Calculated properties

TaTiSi$_{4}$ (No. 12) ((001)-plane biaxial strain: +0.5%) was studied in MACE-MPA-0 (machine-learned potential), where its E$_{strained}$ − E$_{unstrained}$ equals 0.585 meV atom⁻¹ and its average in-plane stress (tensile positive) equals 1.286 GPa.
Zr4CAs4 (I4/mmm) (-1.2% biaxial strain in the (001) plane) was studied in GGA-PBEsol (remark: doubtful), where its E$_{strained}$ − E$_{unstrained}$ equals 2.539 meV atom⁻¹.